Calculated properties

TaMo2 (space group P4/mmm) | PET-OMat-S (machine-learned potential) | shear modulus (Hill average): 84.16 GPa | Young's modulus (Hill average): 225.3 GPa | elastic constant C11: 390.0 GPa | elastic constant C12: 154.5 GPa | elastic constant C13: 155.5 GPa | elastic constant C33: 381.8 GPa
Ag2CdSiSe4 (space group I-42m) | GGA-PBEsol | shear modulus (Hill average): 15.46 GPa | Young's modulus (Hill average): 42.61 GPa | elastic constant C11: 71.14 GPa | elastic constant C12: 51.85 GPa | elastic constant C13: 51.65 GPa
AgGaGeS4 (space group I-4) | PET-OMAD-S (machine-learned potential) | shear modulus (Hill average): 20.16 GPa | Young's modulus (Hill average): 51.61 GPa | elastic constant C11: 55.58 GPa | elastic constant C12: 22.30 GPa | elastic constant C13: 35.11 GPa | elastic constant C33: 61.06 GPa
HgIn4P4Se (space group R3m) | PET-OMat-S (machine-learned potential) | shear modulus (Hill average): 26.38 GPa | Young's modulus (Hill average): 68.19 GPa | elastic constant C11: 95.18 GPa | elastic constant C12: 35.39 GPa | elastic constant C13: 30.81 GPa | elastic constant C33: 108.2 GPa
Zr4IrCu (space group Cmmm) | MACE-MPA-0 (machine-learned potential) | shear modulus (Hill average): 50.74 GPa | Young's modulus (Hill average): 136.2 GPa | Poisson's ratio (Hill average): 0.342 | longitudinal speed of sound in a polycrystal: 4.891 km/s | transverse speed of sound in a polycrystal: 2.398 km/s | elastic Debye temperature: 298.1 K
Sr6SnSiO2 (space group Fm-3m) | GGA-PBEsol | shear modulus (Hill average): 40.30 GPa | Young's modulus (Hill average): 95.50 GPa | highest zone-centre vibration of the computed cell: 343.2 cm⁻¹ | Poisson's ratio (Hill average): 0.185 | longitudinal speed of sound in a polycrystal: 4.776 km/s | transverse speed of sound in a polycrystal: 2.970 km/s
CdInGaSnAs4 (space group I-4) | PET-MAD-S 1.6 (machine-learned potential) | shear modulus (Hill average): 26.58 GPa | Young's modulus (Hill average): 68.80 GPa | highest zone-centre vibration of the computed cell: 234.5 cm⁻¹ | energy of mixing from CdIn2SnAs4 and CdGa2SnAs4 in the I-42m structure: -2.677 meV/atom | Poisson's ratio (Hill average): 0.294 | longitudinal speed of sound in a polycrystal: 4.064 km/s
Nb2Ru (space group I4/mcm) | MACE-MPA-0 (machine-learned potential) | shear modulus (Hill average): 53.37 GPa | Young's modulus (Hill average): 147.6 GPa | elastic constant C11: 285.8 GPa | elastic constant C12: 188.4 GPa | elastic constant C13: 162.3 GPa | elastic constant C33: 290.9 GPa
Ba2CaSbBr2Cl (space group P4/mmm) | PET-OMAD-S (machine-learned potential) | shear modulus (Hill average): 14.85 GPa | Young's modulus (Hill average): 37.69 GPa | elastic constant C11: 59.64 GPa | elastic constant C12: 7.02 GPa | elastic constant C13: 8.20 GPa | elastic constant C33: 81.24 GPa
BaMn2BiAs (space group I4mm) | SevenNet-0 (machine-learned potential) (remark: not the ground state) | shear modulus (Hill average): 18.82 GPa | Young's modulus (Hill average): 49.21 GPa | elastic constant C11: 64.02 GPa | elastic constant C12: 26.29 GPa | elastic constant C13: 31.39 GPa | elastic constant C33: 81.18 GPa
LaPtGe2Si (space group I4mm) | MACE-MPA-0 (machine-learned potential) | shear modulus (Hill average): 44.56 GPa | Young's modulus (Hill average): 116.8 GPa | elastic constant C11: 154.7 GPa | elastic constant C12: 68.70 GPa | elastic constant C13: 77.91 GPa | elastic constant C33: 169.8 GPa
MnV4W (space group F-43m) | MACE-MPA-0 (machine-learned potential) | shear modulus (Hill average): 69.21 GPa | Young's modulus (Hill average): 180.5 GPa | elastic constant C11: 241.8 GPa | elastic constant C12: 109.1 GPa | elastic constant C44: 71.18 GPa | Poisson's ratio (Hill average): 0.304